Relaxed structures from a DFT study of these cases:
- cleavage on the (110) plane of BaZrO3 (Pm-3m); cubic perovskite structure
- the (110) surface of BaZrO3 (Pm-3m); cubic perovskite structure

They can include metastable forms, forms that only their symmetry keeps from distorting, and reference structures, such as a clean host or a free molecule. Many lattices were held, and may come from another functional. Learned potentials proposed many of the starting structures, and made any amorphous part.

A slab (6 Ba, 18 O and 6 Zr atoms), relaxed in r2SCAN with the first 10 atoms held:
30
Lattice="4.2055 0 0 0 5.9474 0 0 0 31.8" pbc="T T F"
O 0 0 13.684
Zr 2.103 0 13.684
Ba 0 2.974 13.684
O 2.103 1.487 15.171
O 2.103 4.461 15.171
Ba 0 0 16.658
O 0 2.974 16.658
Zr 2.103 2.974 16.658
O 2.103 1.487 18.145
O 2.103 4.461 18.145
Ba 0 2.974 6.256
O 2.103 1.453 6.462
O 2.103 4.494 6.462
Zr 2.103 0 7.729
O 2.103 1.361 9.361
O 2.103 4.586 9.361
Zr 2.103 2.974 10.629
Ba 0 0 10.854
O 0 2.974 10.877
O 2.103 1.503 12.292
O 2.103 4.445 12.292
O 0 0 19.52
Zr 2.103 0 19.543
Ba 0 2.974 19.514
O 2.103 1.538 21.151
O 2.103 4.41 21.151
Zr 2.103 2.974 22.464
Ba 0 0 22.579
O 0 2.974 22.632
O 0 0 24.577

A slab (6 Ba, 18 O and 6 Zr atoms), relaxed in r2SCAN with the first 7 atoms held:
30
Lattice="4.2055 0 0 0 5.9474 0 0 0 30.3" pbc="T T F"
O 2.103 1.487 13.684
O 2.103 4.461 13.684
Ba 0 0 15.171
O 0 2.974 15.171
Zr 2.103 2.974 15.171
O 2.103 1.487 16.658
O 2.103 4.461 16.658
Ba 0 2.974 6.663
O 2.103 1.603 7.666
O 2.103 4.344 7.666
Ba 0 0 9.161
O 0 2.974 9.224
Zr 2.103 2.974 9.212
O 2.103 1.469 10.702
O 2.103 4.478 10.702
O 0 0 12.194
Zr 2.103 0 12.18
Ba 0 2.974 12.202
Zr 2.103 0 18.128
O 0 0 18.16
Ba 0 2.974 18.161
O 2.103 1.482 19.644
O 2.103 4.465 19.644
Ba 0 0 21.012
O 0 2.974 20.979
Zr 2.103 2.974 21.134
O 2.103 1.391 22.553
O 2.103 4.557 22.553
Zr 2.103 0 23.867
O 0 0 24.328

A slab (6 Ba, 18 O and 6 Zr atoms), relaxed in r2SCAN with the first 8 atoms held:
30
Lattice="4.2055 0 0 0 5.9474 0 0 0 30.3" pbc="T T F"
O 0 0 13.684
Zr 2.103 0 13.684
Ba 0 2.974 13.684
O 2.103 1.487 15.171
O 2.103 4.461 15.171
Ba 0 0 16.658
O 0 2.974 16.658
Zr 2.103 2.974 16.658
O 2.103 1.773 6.703
Ba 0 3.003 7.64
O 0 5.764 7.656
Zr 2.103 0.19 7.79
O 2.103 4.26 9.055
O 2.103 1.251 9.445
O 0 2.935 10.698
Zr 2.103 2.993 10.69
Ba 0 5.939 10.755
O 2.103 4.492 12.14
O 2.103 1.529 12.258
O 2.103 1.445 18.084
O 2.103 4.429 18.203
O 0 0.039 19.644
Ba 0 2.982 19.588
Zr 2.103 5.928 19.652
O 2.103 1.723 20.897
O 2.103 4.661 21.287
Zr 2.103 2.784 22.552
O 0 3.157 22.686
Ba 0 5.918 22.702
O 2.103 1.201 23.639

A slab (6 Ba, 18 O and 6 Zr atoms), relaxed in r2SCAN with the first 8 atoms held:
30
Lattice="4.2055 0 0 0 5.9474 0 0 0 30.3" pbc="T T F"
O 0 0 13.684
Zr 2.103 0 13.684
Ba 0 2.974 13.684
O 2.103 1.487 15.171
O 2.103 4.461 15.171
Ba 0 0 16.658
O 0 2.974 16.658
Zr 2.103 2.974 16.658
O 2.103 1.769 6.7
Ba 0 3.002 7.636
O 0 5.765 7.655
Zr 2.103 0.189 7.791
O 2.103 4.256 9.051
O 2.103 1.249 9.447
O 0 2.936 10.697
Zr 2.103 2.993 10.689
Ba 0 5.939 10.755
O 2.103 4.497 12.134
O 2.103 1.534 12.262
O 2.103 4.507 18.08
O 2.103 1.523 18.208
Ba 0 2.965 19.587
O 0 5.909 19.645
Zr 2.103 0.02 19.653
O 2.103 4.223 20.896
O 2.103 1.282 21.291
Zr 2.103 3.163 22.551
Ba 0 0.029 22.706
O 0 2.791 22.687
O 2.103 4.743 23.642

A slab (12 Ba, 36 O and 12 Zr atoms), relaxed in r2SCAN with the first 16 atoms held:
60
Lattice="0 5.9474 0 -8.4109 0 0 0 0 30.3" pbc="T T F"
Zr -6.308 0 13.684
O -4.205 0 13.684
Zr -2.103 0 13.684
O 0 0 13.684
Ba -4.205 2.974 13.684
Ba 0 2.974 13.684
O -6.308 1.487 15.171
O -2.103 1.487 15.171
O -6.308 4.461 15.171
O -2.103 4.461 15.171
Ba -4.205 0 16.658
Ba 0 0 16.658
Zr -6.308 2.974 16.658
O -4.205 2.974 16.658
Zr -2.103 2.974 16.658
O 0 2.974 16.658
O -6.308 1.778 6.706
O -2.103 1.778 6.706
Ba -4.205 3.007 7.646
Ba 0 3.007 7.646
O -4.205 5.763 7.656
O 0 5.763 7.656
Zr -6.308 0.194 7.79
Zr -2.103 0.194 7.79
O -6.308 4.264 9.06
O -2.103 4.264 9.06
O -6.308 1.253 9.446
O -2.103 1.253 9.446
O -4.205 2.937 10.698
O 0 2.937 10.698
Zr -6.308 2.993 10.692
Zr -2.103 2.993 10.692
Ba -4.205 5.934 10.753
Ba 0 5.934 10.753
O -6.308 4.496 12.138
O -2.103 4.496 12.138
O -6.308 1.534 12.263
O -2.103 1.534 12.263
O -6.308 4.508 18.079
O -2.103 4.508 18.079
O -6.308 1.522 18.204
O -2.103 1.522 18.204
Ba -4.205 2.96 19.589
Ba 0 2.96 19.589
O -4.205 5.911 19.644
O 0 5.911 19.644
Zr -6.308 0.019 19.65
Zr -2.103 0.019 19.65
O -6.308 4.227 20.896
O -2.103 4.227 20.896
O -6.308 1.29 21.282
O -2.103 1.29 21.282
Zr -6.308 3.167 22.552
Zr -2.103 3.167 22.552
Ba -4.205 0.033 22.696
Ba 0 0.033 22.696
O -4.205 2.79 22.687
O 0 2.79 22.687
O -6.308 4.751 23.636
O -2.103 4.751 23.636

A slab (12 Ba, 36 O and 12 Zr atoms), relaxed in r2SCAN with the first 16 atoms held:
60
Lattice="0 5.9474 0 -8.4109 0 0 0 0 30.3" pbc="T T F"
Ba -4.206 2.973 13.684
Ba 0 2.973 13.684
Zr -6.308 5.947 13.684
O -4.206 5.947 13.684
Zr -2.103 5.947 13.684
O 0 5.947 13.684
O -6.308 1.486 15.171
O -2.103 1.486 15.171
O -6.308 4.46 15.171
O -2.103 4.46 15.171
Zr -6.308 2.973 16.657
O -4.206 2.973 16.657
Zr -2.103 2.973 16.657
O 0 2.973 16.657
Ba -4.206 5.947 16.657
Ba 0 5.947 16.657
O -2.103 1.769 6.689
O -6.308 4.177 6.689
Ba -4.206 2.973 7.666
Ba 0 2.973 7.666
Zr -2.103 0.222 7.827
Zr -6.308 5.723 7.827
O -4.206 5.947 7.775
O 0 5.947 7.775
O -6.308 1.715 8.995
O -2.103 4.23 8.995
O -2.103 1.258 9.498
O -6.308 4.688 9.498
Zr -6.308 2.943 10.693
O -4.206 2.973 10.706
Zr -2.103 3.003 10.693
O 0 2.973 10.706
Ba -4.206 5.947 10.759
Ba 0 5.947 10.759
O -6.308 1.398 12.103
O -2.103 4.548 12.103
O -2.103 1.583 12.294
O -6.308 4.363 12.294
O -6.308 1.389 18.047
O -2.103 4.557 18.047
O -2.103 1.574 18.238
O -6.308 4.372 18.238
Zr -2.103 0.029 19.648
Ba -4.206 2.973 19.582
Ba 0 2.973 19.582
Zr -6.308 5.916 19.648
O -4.206 5.947 19.635
O 0 5.947 19.635
O -6.308 1.714 20.843
O -2.103 4.232 20.843
O -2.103 1.257 21.346
O -6.308 4.689 21.346
Zr -6.308 2.75 22.514
Zr -2.103 3.196 22.514
O -4.206 2.973 22.566
O 0 2.973 22.566
Ba -4.206 5.947 22.676
Ba 0 5.947 22.676
O -6.308 1.203 23.653
O -2.103 4.743 23.653
